Within HSE06, a Sc-on-C substitution in silicon carbodiimide nitride (Si2CN4) in Aea2 (remark: this charge state isn't settled) is found to have a r_min(Sc–N), charge state q = 0 of 1.89 angstrom, a Δr(Sc) from the lattice site, q = 0 of 1.54 angstrom, a r_min(Sc–N), charge state q = -1 of 1.83 angstrom, a Δr(Sc) from the lattice site, q = -1 of 1.63 angstrom, a r_min(Sc–N), charge state q = -2 of 1.87 angstrom and a Δr(Sc) from the lattice site, q = -2 of 1.58 angstrom.